Formula	Symmetry	Case	Theory	Remark	Result
normal near-interfacial Si-Si bond (S added) in SiO2-on-Si(001) model 3	-	1.6 Å deep in Si, measured from interface 1	r2SCAN	one site in one model; shallow levels aren't counted	single stable charge state over the full range of E_F in the Si gap 0.00 e
hydroxylated (101) face of α-cristobalite (SiO2) bearing 4.9 Q³ silanols per nm²	-	etch step (*O)2TiF2 + HF(g) → (*O)TiF3 + *OH (HF breaking the Ti-O back bond; once the site has reacted with 1 HF; Ti in place of the reacting Si atom; the site also has a dative bond to *OH), 1.63 nm² slab model	r2SCAN+rVV10	this method missed its lab check on barriers	activation barrier relative to the adsorbed reactants 0.51 eV; transition-state energy relative to the separated reactants -0.21 eV; reverse activation barrier measured from an intermediate state 0.33 eV
gas-phase reaction Si2H6 → SiH2 + SiH4	-	-	ωB97M-V	-	imaginary frequency of the transition state (absolute value) 322 cm⁻¹; breaking Si-H bond length in the transition state 1.654 Å; d‡(Si···Si), breaking bond 2.414 Å; forming Si-H bond length in the transition state 1.709 Å
bare (111)-oriented iridium surface	-	Ru atom (bonded to H and 10 C) of intact adsorbed Ru(EtCp)2, at a coverage of 0.98/nm²	r2SCAN on r2SCAN+rVV10 geometries	partly dissociated, with a bond stretched by over 18%; at best metastable, as a reacted form is lower	Bader charge on Ru in the ground state 0.64 e; Bader charge of Ru with the core hole (hole charge included) 0.34 e; extra electrons in the adsorbate's Bader volumes with the core hole relative to the ground state (overestimate of charge transfer) 0.71
Mo replacing one Rh atom at a depth of 0.8 Å in Si-terminated RhSi(011) (MnP structure)	-	b < a < c setting	BEEF-vdW on rescaled rev-vdW-DF2 geometries	the same calculation in rev-vdW-DF2 missed its lab check on pure metals	substitution energy of Mo for Rh relative to bulk Mo and bulk Rh 2.27 eV; solute segregation energy (zero at the corresponding site 3.3 Å deep, negative where this site is more stable) 0.42 eV
Pd2YSi2	#139	(111) single crystal, in-plane transport perpendicular to [1-10], fully diffuse surface scattering (p = 0)	r2SCAN + a Boltzmann size-effect model	not checked against measurements; its bulk resistivity comes from a calculation that missed its lab check	resistivity of a 5 nm wide square wire at 295 K 22.3 uOhm cm; resistivity of a 10 nm wide square wire at 295 K 15.8 uOhm cm; resistivity of a 20 nm wide square wire at 295 K 12.6 uOhm cm
bare Mo(110)	-	reaction [CHO2]* + Mo(CO)6 → [CHO2]Mo(CO)5* + CO at a full inhibitor layer of HCOOH (bound by HCOOH → CHO2* + ½ H2; 7.2 per nm²), 1.54 nm² cell, gas at 10 Pa	transition-state theory on r2SCAN+rVV10	not checked against measurements; with estimated vibrations	log10 of the site-normalized net reaction rate in s⁻¹ at 150 °C, with competing channels neglected -18.5; log10 of the site-normalized net reaction rate in s⁻¹ at 250 °C, with competing channels neglected -15.7; log10 of the site-normalized net reaction rate in s⁻¹ at 350 °C, with competing channels neglected -13.7
the reaction Al(C2H5)Cl* → Al(C2H5)* + Cl* on Al/Sc-terminated Al3Sc(111)	-	-	RPBE//rev-vdW-DF2	this method puts whole depositions too far uphill	reaction energy with each species adsorbed separately 0.06 eV
aqueous-phase rupture of the Si–Ge linkage in Si(GeH3)(OH)2-GeH3, a cluster mimicking SiGe, by HF2⁻ in the presence of NH4⁺	-	extra explicit H2O: 3, etchant: 1 mol/L, preassociated, mechanism: associative	ωB97M-V/SMD//B3LYP-D4	this method missed its lab check	relative electronic energy of the pre-reactive complex (separated reactants set to zero) -47.9 kJ mol⁻¹; electronic energy change from the separated reactants to the first transition state (forming the Si-F bond) -25.2 kJ mol⁻¹; ΔE_el (separated reactants → INT1 adduct) -31.1 kJ mol⁻¹; electronic energy of the second transition state (Si–Ge bond breaking) with respect to the isolated reactants -20.9 kJ mol⁻¹; E_elec rel. to isolated reactants (2nd intermediate, bond broken, new group on centre) -35.3 kJ mol⁻¹; ΔE(TS3) vs. separated reactants (3 H transfers) -13.7 kJ mol⁻¹
amorphous Ga-Zn oxide (Ga:Zn = 2:1)	-	O atom (neighbours Ga at 1.89 Å (which has 4 O), Ga at 1.91 Å (4 O), Ga at 1.96 Å (4 O); 1.65 Å from the defect) at an O vacancy (charge +1; the missing O was bonded to 3 Ga; nearest metals Ga at 1.6 Å, Ga at 1.8 Å, Ga at 1.9 Å, Ga at 3.3 Å and Zn at 3.5 Å)	LAK on r2SCAN geometries	not checked against measurements; a learned potential made the glass; it may ionize in a larger cell; this form is never the stable one in HSE06	¹⁷O isotropic hyperfine coupling constant -145 MHz; principal ¹⁷O HFCC (smallest in magnitude) -136 MHz; intermediate-magnitude principal value of the ¹⁷O hyperfine tensor -137 MHz; principal ¹⁷O HFCC (largest in magnitude) -163 MHz
ferroelectric o-phase (Pca21) Hf0.5Zr0.5O2 (111) layer between two grounded Ru (0001) contacts	-	6 cation planes thick, ordered alloy, hcp Ru strained to fit the film, abrupt single-domain model, polarization counted from cubic fluorite, with Ta in place of all the outermost cations and 1/2 O added for each outermost cation at its top interface, polarized toward the top interface	LDA on r2SCAN+rVV10 geometries	not checked against measurements; the film became distorted at an interface	n-type Schottky barrier shift at the top interface with respect to the stoichiometric case -0.61 eV
Pca2₁ ZrO2 with 6.25% Sc on cation sites, compensated by vacancies on 1.56% of O sites	-	coherently strained (111) film, -1% biaxial, disorder represented by one Zr30Sc2O63 quasirandom cell, single ferroelectric domain, 1-axis long, 3-axis parallel to the fluorite-referenced polarization	PBEsol	not checked against measurements	stiffness coefficient C11 375 GPa; stiffness coefficient C22 373 GPa; stiffness coefficient C33 370 GPa; stiffness coefficient C23 131 GPa; stiffness coefficient C13 123 GPa; stiffness coefficient C12 159 GPa
inward diffusion of H at the ferromagnetic Ni(111) surface	-	H areal density 2.1 nm⁻², initial state: most stable surface site, final state: most stable subsurface site no deeper than 2.15 Å, no tunneling	r2SCAN+rVV10 + harmonic transition-state theory on rescaled rev-vdW-DF2 geometries and vibrations	-	base-10 logarithm of the rate constant in s⁻¹ at 200 °C 3.9; base-10 logarithm of the rate constant in s⁻¹ at 300 °C 5.5; base-10 logarithm of the rate constant in s⁻¹ at 400 °C 6.6
a proton bound to O at the 180° domain wall on (100) in polar orthorhombic (Pca21) Hf0.5Zr0.5O2	-	with the tetragonal pattern kept and the polar layers in register, cations ordered in planes that alternate along c, charge +1, defect at (0.25, 0.75, 0.25) of the non-polar parent's cell, 3-fold O site, one defect per 51 Å² of wall	HSE06 on r2SCAN+rVV10 geometries	not checked against measurements; uncorrected for its images' field, which can attract the wall	magnitude of the defect energy difference between the two domains 0.013 eV
O-vacancy defect near the interface of an amorphous Al2O3 film on amorphous InGaZn4O7	-	2.6 Å from interface 2 in a-InGaZn4O7, coordinated by 3 In	TASK	one site in one model; not converged with the cell's size; a lower structure may be missing; the same calculation in HSE06 missed its lab check	U_eff (q = +1) -0.11 eV
adsorbed Ni monomer on clean W2N(001) in the tetragonal β-Mo2N-type phase	-	-	rev-vdW-DF2	the adatom is metastable, as it's lower once it enters or rearranges the surface; the surface is metastable, as it has a lower form	adatom–W bond length (shortest) at the most stable site 2.52 Å; adatom height at the lowest-energy site, relative to the outermost atom of the clean surface 1.12 Å; Bader charge q in the most favorable site -0.41 e; adatom spin moment magnitude (Hirshfeld) at the preferred adsorption site 0.00 μ_B
bare W(110)	-	surface W atom (bonded to 10 W, and to 2 O of the adsorbate; 0.1 Å above the adsorbate-free surface's top heavy atom) beside reacted RuO4 (split into Ru (on W) and 4 × O (on W)), coverage 0.88 per nm²	RPBE ΔSCF on r2SCAN+rVV10 geometries	its lab check passed, but had no case like this; other products may be lower	E_B(W 4f7/2) (E_F = 0, calibrated to one experimental line) 31.60 eV; W 4f7/2 binding energy shift relative to the substrate peak 0.21 eV
reaction Al(CH3CH(CH2)CH3)3(g) + Ru(EtCp)2(g) → RuAl(s) + 2 cyclo[C(CHCH3)CHCHCHCH](g) + 3/2 CH3CH(CH3)CH3(g) + 3/2 CH3C(CH2)CH3(g) + H2(g)	-	-	r2SCAN+rVV10//rev-vdW-DF2	this method missed its lab check, putting depositions too far uphill	reaction energy (electronic) 1.45 eV; thermodynamic driving force as ΔG of reaction at 200 °C, each gas at 1 bar -1.98 eV; thermodynamic driving force as ΔG of reaction at 300 °C, each gas at 1 bar -2.61 eV; thermodynamic driving force as ΔG of reaction at 400 °C, each gas at 1 bar -3.24 eV
substitutional In on one Al site 4.7 Å below the Al-terminated θ-CuAl2(001) surface	-	-	rev-vdW-DF2	this method missed its lab check on pure metals	substitution energy E_sub with InH3 gas minus 3/2 H2 as the In reservoir and solid Al as the Al reservoir -1.45 eV
amorphous In-Ga-Zn oxide (In:Ga:Zn = 2:1:2)	-	H on metal at an O vacancy holding two H (charge +2)	r2SCAN	such values missed their lab check, which had only other elements; a learned potential made the glass; some sites aren't minima in HSE06	²H C_Q magnitude (mean of 4 sites) 0.051 MHz; smallest absolute ²H quadrupole coupling constant C_Q among 4 sites 0.029 MHz; maximum magnitude of the ²H quadrupolar coupling constant C_Q over 4 sites 0.073 MHz; 1σ spread in the magnitude of C_Q(²H) across 4 sites 0.020 MHz
YMgZn	P-62m	r2SCAN structure	HSE06 + Boltzmann transport with a constant mean free path	the same calculation in r2SCAN missed its lab check; so anisotropic that a polycrystal's value can lie far from the mean	normal Hall coefficient at 295 K (low field along a, negative for n-type conduction) 0.932 ×10⁻¹⁰ m³/C; R_H (ordinary, B → 0, B ∥ c, T = 295 K, negative if electron-like) 9.19 ×10⁻¹⁰ m³/C; direction-averaged ordinary low-field Hall coefficient R_H at 295 K (negative for electrons) 3.69 ×10⁻¹⁰ m³/C
clean p(2×2) Si(100) with tilted (buckled) surface dimers and adsorbed HF	-	0.85 intact molecules per nm²	r2SCAN+rVV10	this method missed its lab check; at best metastable, as a reacted form is lower in r2SCAN+rVV10	adsorption energy E_ads (negative = exothermic) -0.35 eV
CH3CC* → CH2CC* + H* step on the Si-terminated IrSi(011) slab (axes b < a < c)	-	-	harmonic transition-state theory on RPBE//rev-vdW-DF2	-	lg(k_fwd/s⁻¹) at 200 °C 0.3; lg(k_fwd/s⁻¹) at 300 °C 2.4; lg(k_fwd/s⁻¹) at 400 °C 4.0; log₁₀(k_−1/s⁻¹), reverse step, per site with θ = 1 for each reacting adsorbate, T = 300 °C 5.8
surface dissociation step AlH2Cl* + * → AlHCl* + H* on Al/Co-terminated CoAl(110)	-	-	harmonic transition-state theory on rev-vdW-DF2	this method missed its lab check on barriers	lg(k_fwd/s⁻¹) at 200 °C 13.0; lg(k_fwd/s⁻¹) at 300 °C 13.1; lg(k_fwd/s⁻¹) at 400 °C 13.1; log₁₀(k_−1/s⁻¹), reverse step, per site with θ = 1 for each reacting adsorbate, T = 300 °C 11.6; common logarithm of the reaction probability per molecule striking the surface from the gas at 300 °C 0.0
the gas-phase dissociation AlHCl2 → AlHCl + Cl	-	-	CCSD(T)//ωB97X-D3(BJ)	not checked against measurements	bond dissociation energy (BDE) at 0 K 5.06 eV
the gas-phase dissociative ionization e⁻ + Ru(dmbd)(CO) → Ru(CO)⁺ + dmbd + 2 e⁻	-	dmbd: 2,3-dimethylbutadiene	B2GP-PLYP-D3(BJ)//ωB97X-D3(BJ)	not checked against measurements	reaction threshold energy from thermochemistry at 0 K 10.65 eV
gas-phase reaction MoOF4 + HOSiH2OSiH2OH → MoO(OSiH2OSiH2OH)F3 + HF	-	path: proton relay through the neighboring OH; second reactant: a molecular model of a pair of neighbouring silanols; surface modeled: silica	ωB97M-V//ωB97X-D3(BJ)	not checked against measurements; the direct proton transfer may be lower	activation enthalpy at 298 K relative to the separated reactants on the singlet surface -9.8 kJ mol⁻¹
am-InGaZnO4	-	O atom (bonded to 2 In and 1 Ga; 3.17 Å from the defect) at interstitial H (charge -1; as a hydroxyl; nearest metals Ga at 2.5 Å, Ga at 2.5 Å, Zn at 2.6 Å, Zn at 3.0 Å and In at 3.3 Å)	HSE06 on r2SCAN geometries	such values missed their lab check; a learned potential made the glass; it may ionize in a larger cell; metals trap two of the electrons, and in HSE06 such forms are almost never as stable as charge +1; includes a lasting rearrangement of the glass	¹⁷O C_Q 5.90 MHz
4H-SiC (P63mc) with Te on 2.08% of the C sites (1.0×10²¹ cm⁻³)	-	periodic array of neutral dopants, site beside 4 Si (hexagonal), at the undoped r2SCAN lattice, site symmetry m, no spin-orbit coupling	HSE06 on r2SCAN geometries	not checked against measurements; another form is close in energy, and other methods may prefer it	calculated eigenvalue gap between occupied and empty bands of the doped system on the k-mesh used 0.601 eV
adsorbate-free MgO(100)	-	ligand transfer O* + SOCl2 → O-SOCl* + Cl*, which hands Cl to a top Mg atom (originally bonded to 5 O), A = 1.41 nm² per surface cell	HSE06-D3(BJ)//r2SCAN+rVV10	not checked against measurements; a lower path may exist; its electronic state is in doubt; the ligand ends on another atom; the saddle may be that of another motion	activation barrier relative to the adsorbed state 0.83 eV; transition-state energy relative to the separated reactants 0.24 eV; reverse barrier (from the adsorbed state) 2.35 eV; largest cumulative energy rise between any state and a later one on the reaction pathway 0.83 eV
amorphous In-Ga-O with In:Ga = 3:1	-	In atom (bonded to 5 O; to 6 O without the defect; 2.62 Å from the defect) at an O vacancy (charge 0; the missing O was bonded to 2 In and 1 Ga; nearest metals Ga at 1.6 Å, In at 2.0 Å, In at 2.6 Å, In at 2.9 Å and In at 3.7 Å)	r2SCAN	such values missed their lab check, which had only other elements; a learned potential made the glass	¹¹⁵In quadrupolar coupling constant C_Q 231 MHz; quadrupole asymmetry parameter η 0.41
gas-phase reaction InF → In + F	-	-	a collision-limit estimate on CCSD(T)//PBE0-D3(BJ)	not checked against measurements; spin-orbit coupling is treated only roughly	log10(k∞,max/s⁻¹) at 200 °C -42.0; log10(k∞,max/s⁻¹) at 300 °C -32.0; log10(k∞,max/s⁻¹) at 400 °C -25.0